Simulation summary

[r2SCAN] Sr5NbN5 in Pbcm, at 300 K: percentage ratio of third-order to harmonic forces under classical thermal sampling = 15, Γ_4ph as a percentage of Γ_total for heat-carrying phonons = 6, coherence contribution to lattice thermal conductivity in percent = 17
[r²SCAN+U] FMn2O3 in Amm2, orthorhombic, absolute temperature 300 K: percentage ratio of third-order to harmonic forces under classical thermal sampling = 15, Γ_4ph as a percentage of Γ_total for heat-carrying phonons = 8, coherence contribution to lattice thermal conductivity in percent = 1
[r2SCAN] Ag2Al2S3Se in C2, monoclinic, absolute temperature 300 K: percentage ratio of third-order to harmonic forces under classical thermal sampling = 21, Γ_4ph as a percentage of Γ_total for heat-carrying phonons = 27, coherence contribution to lattice thermal conductivity in percent = 18
[r2SCAN] Ca2IN in P63/mmc, hexagonal, absolute temperature 600 K: percentage ratio of third-order to harmonic forces under classical thermal sampling = 23, Γ_4ph as a percentage of Γ_total for heat-carrying phonons = 15, coherence contribution to lattice thermal conductivity in percent = 10
[r2SCAN] YMgCrS4 in Imma, at 300 K: percentage ratio of third-order to harmonic forces under classical thermal sampling = 18, Γ_4ph as a percentage of Γ_total for heat-carrying phonons = 8, coherence contribution to lattice thermal conductivity in percent = 3
[r²SCAN+rVV10] AgCl6Ir in C2, monoclinic, absolute temperature 300 K: percentage ratio of third-order to harmonic forces under classical thermal sampling = 19, Γ_4ph as a percentage of Γ_total for heat-carrying phonons = 12, coherence contribution to lattice thermal conductivity in percent = 10
[r²SCAN+rVV10] AsBa4OSb in I4mm, tetragonal, absolute temperature 300 K: percentage ratio of third-order to harmonic forces under classical thermal sampling = 19, Γ_4ph as a percentage of Γ_total for heat-carrying phonons = 16, coherence contribution to lattice thermal conductivity in percent = 16
[r2SCAN] CuAlCr4S8 in F-43m, at 300 K: percentage ratio of third-order to harmonic forces under classical thermal sampling = 16, Γ_4ph as a percentage of Γ_total for heat-carrying phonons = 6, coherence contribution to lattice thermal conductivity in percent = 1